BO₂SeY (Cmc2₁, orthorhombic), [010] axis strained uniaxially by -1.2% by AM05 -> energy relative to the unstrained cell 0.541 meV/atom, uniaxial stress, positive in tension -0.750 GPa
Pb₂SnSrTe₄ (P4/mmm, tetragonal), +1.5% shear, axes [110] and [001] by PET-OMat-S (machine-learned potential) -> energy relative to the unstrained cell 0.247 meV/atom, shear stress 0.150 GPa
Pt₃Rb₂S₄ (Fmmm, orthorhombic), -3% (001) biaxial strain, out-of-plane dimension fixed by DFT (PBEsol) -> energy relative to the unstrained cell 15.74 meV/atom, mean in-plane stress, positive in tension -3.473 GPa
LuGaB2O6 (R-3), +3% biaxial strain in the (0001) plane by SevenNet-0 (machine-learned potential) -> energy relative to the unstrained cell 18.85 meV/atom, mean in-plane stress, positive in tension 9.781 GPa